First-principles data

At the r2SCAN level, an N dangling bond (backed by three Ga) with added H near the interface of Si3N4 on the polar faces of GaN (1.0 Å into the GaN from interface 2, the N face, (000-1), of GaN against Si3N4) (remark: one site in one model; the defect moves or rebonds away from this site; a lower structure may be missing; not checked against measurements) shows a binding energy relative to an isolated H atom with the Fermi level at midgap of GaN (positive = bound) of 3.36 eV and a H binding energy relative to the gas-phase atom (positive when bound, electron chemical potential at the GaN CBM) of 2.18 eV.
At the RPBE//rev-vdW-DF2 level, Cl elimination from adsorbed AlCl₃ to adsorbed AlCl₂ on Al-terminated RuAl(100) already carrying 5.6 Cl/nm² (surface cell area 1.07 nm²) (remark: the saddle has no imaginary mode on a rigid slab; the search may have missed a lower arrangement of the layer; the clean surface's value is doubtful) shows a ΔETS relative to the clean surface (gas-phase reference for both) of 1.25 eV.
According to DD-PBE0 on HSE06 geometries, aluminum at the silicon position adjacent to boron at the silicon position in 3C-carborundum (F4̄3m, cubic) (3C polytype, charge -1, spin 1/2, about Cs symmetry, nucleus: Si with 4 C at 1.88 to 1.90 Å, 1.89 Å from the atom with the most spin, mean of 2 alike) (remark: the isotropic part lacks core polarization) has a Fermi-contact hyperfine coupling a for silicon-29 of 18.8 MHz and a ²⁹Si anisotropic hyperfine parameter b (with A∥ = a + 2b) of -0.72 MHz.
According to RPBE//rev-vdW-DF2, the reaction Ir(cyclo[C(CH2)CHCHCHCH])* → Ir* + cyclo[C(CH2)CHCHCHCH]* on Ir(211) precovered with 3.7 O per nm² (1.09 nm² cell) (remark: the barrier may be far too high, as the path may not begin at the reactant's lowest pose; the layer rearranges into a higher form than its reference, and a lower one may exist; the clean surface was searched harder than the layer; DFT didn't follow the whole path; it binds differently on the clean surface) has a ΔETS relative to the clean surface (gas-phase reference for both) of 1.76 eV.
According to PBEsol, intergranular diffusion of Ti along the Σ9 (221)[11̄0] symmetric tilt boundary in fcc Rh (remark: the same calculation in r2SCAN missed its lab check) has a segregation energy relative to the most stable site in bulk Rh (negative = favourable) of -0.18 eV.
At the r²SCAN+rVV10//rev-vdW-DF2 level, Al(N(CH3)2)2Cp adsorbed on Al-terminated D023-ZrAl3(110) (remark: the same calculation in rev-vdW-DF2 missed its lab check on binding energies) shows a harmonic ΔG_ads at 200 °C, 10 Pa of -1.50 eV, a harmonic ΔG_ads at 300 °C, 10 Pa of -1.15 eV and a harmonic ΔG_ads at 400 °C, 10 Pa of -0.81 eV.
According to HSE06 on r²SCAN geometries, an O atom (bonded to 4 Zn at 1.95 to 2.02 Å) in amorphous In-Zn oxide (In:Zn = 1:2) (defect-free, quenched sample 4) (remark: such values missed their lab check; a learned potential made the glass) has a C_Q(¹⁷O) of -2.48 MHz.
According to rev-vdW-DF2, an ordered monolayer of the thiol C12H10S (R-SH → RS* + ½ H2, R = biphenyl-4-yl) on Ni(111) (clean surface) (3.21 molecules per square nanometre, with 1 in the computational cell) has a mean molecule–substrate bond count of 3 per molecule and a mean bond length between adsorbate S and surface Ni of 2.25 Å.